Computed values

With HSE06 on r²SCAN geometries, we obtain for an O atom (bonded to 2 In, 1 Ga and 1 Zn; to 3 In and 1 Ga without the defect; 2.83 Å from the defect) at an O vacancy holding one H (charge -1; as H on metal; the missing O was bonded to 2 In and 1 Zn; nearest metals In at 1.9 Å, Zn at 2.2 Å, In at 2.2 Å, Ga at 3.3 Å and Ga at 3.6 Å) in amorphous InGaZnO4 (remark: such values missed their lab check; a learned potential made the glass; it may ionize in a larger cell; metals trap two of the electrons, and in HSE06 such forms are almost never as stable as charge +1; includes a lasting rearrangement of the glass) a C_Q (e²qQ/h) of ¹⁷O of 3.65 MHz. With HSE06 ΔSCF on r²SCAN+rVV10 geometries, we obtain for a Cl atom (bonded to Hf; one of 2 alike) of intact adsorbed HfCl4 on (-111)-oriented monoclinic HfO2 after surface hydroxylation (2.3 × 10¹⁴ terminal and 2.3 × 10¹⁴ bridging OH groups/cm²) (adsorbed at an areal density of 0.76/nm²) (remark: its lab check passed, but had no case like this; partly dissociated, with a bond stretched by over 18%; at best metastable, as a reacted form is lower; a bond of the surface opens) a Cl 2p3/2 core ionization energy (relative to the vacuum level of the surface with no adsorbate, calibrated using one experimental peak) of 203.20 eV. Calculations on a surface O atom (bonded to Si, and to Y of the adsorbate; level with the adsorbate-free surface's top heavy atom; one of 2 alike) beside the adsorbed product of the step Y-O-H* + HfCl4 → Y-O-HfCl3* + HCl (earlier: YCp3 binds at O-H and loses Cp as CpH, then H2O replaces the grafted group's Cp with OH, releasing CpH (twice)) on silanol-terminated SiO2 (α-cristobalite, (101) face) with 4.9 single ≡Si–OH sites per nm² (adsorbed at an areal density of 0.61/nm²) with r²SCAN on r²SCAN+rVV10 geometries (remark: one OH had gained or lost an atom beforehand, which the equation doesn't show; the product may have lower forms) yield a ground-state Bader charge of O of -1.53 e and a final-state partial charge on O from Bader analysis, including the charge of the core hole of -0.85 e. Calculations on the band of the Si-H stretch of SiH3 bonded to Ge (one mode per cell) at the reacting site before the step SiH3* → SiH* + H2(g) (at two bonded surface atoms (Ge-SiH3 and Ge-H)) on otherwise H-passivated (110) surface of Si (1.3 nm² per periodic cell) with r²SCAN+rVV10 (remark: not checked against measurements; this method's intensities are noisy on Si and Ge, and weak ones by twofold or more) yield an IIR per cell (E ⊥ surface) of 0.1 km/mol. Calculations on (tert-butylimido)tris(dimethylamido)tantalum adsorbed on amorphous Si3N4 with surface densities of 4.3 NH2 and 4.3 NH per nm² (in-plane cell area 1.16 nm², pressure of the gas 10 Pa) with transition-state theory on ωB97M-V//r²SCAN+rVV10 (remark: not checked against measurements; crowded by its periodic images; one patch of a glass that a learned potential made; the slab has a lower form) yield a log10(θ) at adsorption-desorption equilibrium for the intact molecule, 250 °C, reactions ignored of -4.0. Calculations on the reaction [C4H9S]* + Ru(tmm)(CO)3 → [C4H9S]Ru(tmm)(CO)2* + CO (Ru(tmm)(CO)3 = tricarbonyl(trimethylenemethane)ruthenium) at a full inhibitor layer of butanethiol (bound by BuSH → C4H9S* + ½ H2; 5.9 per nm²) on bare Mo(110) (1.54 nm² cell, gas at 10 Pa) with transition-state theory on r²SCAN+rVV10 (remark: not checked against measurements; from a constrained structure, not a true saddle; other bonds change too; with estimated vibrations) yield a log10 of the first-order pre-exponential factor for reaction of the adsorbed species in s⁻¹ at 250 °C of 10.8 and a log10[k(250 °C)/s⁻¹] for the adsorbed precursor state reacting of -21.1. Calculations on O2* → 2 O* on C2H5-precovered Ru(0001) (5.9 C2H5/nm²) (slab cell with a surface area of 1.02 nm²) with RPBE//rev-vdW-DF2 (remark: an adsorbed state may be short-lived; no saddle was found on the path) yield a barrier along the proposed path, relative to the adsorbed reactant of 0.11 eV. With rev-vdW-DF2, we obtain for H2 on N/Ti-terminated TiN(100) (remark: this method missed its lab check on binding energies) a harmonic-oscillator adsorption free energy at 10 Pa, 200 °C of 0.79 eV, a harmonic-oscillator adsorption free energy at 10 Pa, 300 °C of 0.97 eV and a harmonic-oscillator adsorption free energy at 10 Pa, 400 °C of 1.14 eV. Calculations on dissociative ionization of gas-phase C2F by electron impact to give CF⁺ + C + 2e⁻ (parent molecule: fluoroethynyl radical) with CCSD(T)//ωB97X-D3(BJ) (remark: not checked against measurements) yield a thermodynamic threshold (T = 0 K) of 14.17 eV. With ωB97M-V/SMD//B3LYP-D4, we obtain for the splitting of the silicon model compound SiH2(OH)-SiH2OH at the Si-Si bond by the F⁻ anion in water (associative pathway, 3 additional explicit waters, etchant concentration 1 mol/L) (remark: this method missed its lab check) a relative electronic energy of the product complex (separated reactants set to zero) of -161.2 kJ mol⁻¹.